Computed values

crystal	system	functional	remark	result
non-crystalline Ga-Zn oxide of metal composition Ga:Zn = 1:5	O atom (bonded to 1 Ga and 3 Zn; 3.58 Å from the defect) at interstitial H (charge -1; as H on metal; nearest metals Zn at 1.6 Å, Zn at 1.8 Å, Zn at 3.0 Å, Zn at 3.0 Å and Zn at 3.2 Å)	LAK on r²SCAN geometries	such values missed their lab check; a learned potential made the glass; usually not the lowest form at this charge	quadrupole coupling C_Q of ¹⁷O 2.51 MHz
amorphous Ga-Zn oxide (Ga:Zn = 5:1)	O atom (bonded to 3 Ga; to 2 Ga and 1 Zn without the defect; 1.63 Å from the defect) at an O vacancy (charge +2; the missing O was bonded to 3 Ga; nearest metals Ga at 1.9 Å, Ga at 2.2 Å, Ga at 2.3 Å, Ga at 3.0 Å and Ga at 3.5 Å)	HSE06 on r²SCAN geometries	such values missed their lab check; a learned potential made the glass	quadrupole coupling C_Q of ¹⁷O 5.59 MHz
non-crystalline Ga-Zn oxide of metal composition Ga:Zn = 1:2	O atom (bonded to 3 Zn; 3.69 Å from the defect) at interstitial H (charge -1; as a hydroxyl; nearest metals Zn at 2.5 Å, Ga at 2.5 Å, Zn at 2.6 Å, Zn at 2.7 Å and Zn at 3.0 Å)	LAK on r²SCAN geometries	such values missed their lab check; a learned potential made the glass; metals trap two of the electrons, and in HSE06 such forms are almost never as stable as charge +1; includes a lasting rearrangement of the glass	quadrupole coupling C_Q of ¹⁷O 4.60 MHz
amorphous In-Ga-Zn oxide (In:Ga:Zn = 2:1:3)	O atom (bonded to 2 In and 1 Ga; 2.86 Å from the defect) at an O vacancy holding two H (charge 0; as two H on metals; the missing O was bonded to 3 In and 1 Zn; nearest metals In at 2.0 Å, In at 2.1 Å, Zn at 2.5 Å, In at 2.6 Å and Zn at 3.2 Å)	HSE06 on r²SCAN geometries	such values missed their lab check; a learned potential made the glass	quadrupole coupling C_Q of ¹⁷O 4.64 MHz
non-crystalline In-Zn oxide of metal composition In:Zn = 1:5	O atom (bonded to 1 In and 2 Zn at 1.92 to 2.06 Å), defect-free, quenched sample 4	HSE06 on r²SCAN geometries	such values missed their lab check; a learned potential made the glass	quadrupole coupling C_Q of ¹⁷O 5.25 MHz
amorphous phase of In-Ga-Zn-O with 1:3:6 cation stoichiometry	O atom (neighbours Zn at 1.92 Å (which has 4 O), Zn at 2.00 Å (5 O), In at 2.02 Å (4 O); 2.41 Å from the defect) at an O vacancy with one H 2.9 Å away (charge -1; as H on metal; the missing O was bonded to 1 Ga and 2 Zn; the metals nearest to the vacant site are Ga at 1.5 Å, Zn at 1.7 Å, Zn at 1.8 Å, Zn at 2.7 Å and Ga at 3.3 Å)	HSE06 on r²SCAN geometries	such values missed their lab check; a learned potential made the glass; metals trap two of the electrons, and in HSE06 such forms are almost never as stable as charge +1	quadrupole coupling C_Q of ¹⁷O -5.21 MHz; field-gradient asymmetry η 0.73
non-crystalline In-Zn oxide of metal composition In:Zn = 1:2	O atom (bonded to 1 In and 2 Zn; 3.77 Å from the defect) at interstitial H (charge +1; as a hydroxyl; nearest metals Zn at 2.4 Å, Zn at 2.5 Å, In at 2.7 Å, In at 2.7 Å and Zn at 3.0 Å)	HSE06 on r²SCAN geometries	such values missed their lab check; a learned potential made the glass	quadrupole coupling C_Q of ¹⁷O 5.41 MHz
amorphous phase of In-Ga-Zn-O with 1:2:1 cation stoichiometry	O atom (bonded to 2 In, 1 Ga and 1 Zn; 3.18 Å from the defect) at interstitial H (charge +1; as a hydroxyl; nearest metals Ga at 2.5 Å, In at 2.7 Å, In at 3.0 Å, Zn at 3.0 Å and Ga at 3.1 Å)	LAK on r²SCAN geometries	such values missed their lab check; a learned potential made the glass	quadrupole coupling C_Q of ¹⁷O 2.28 MHz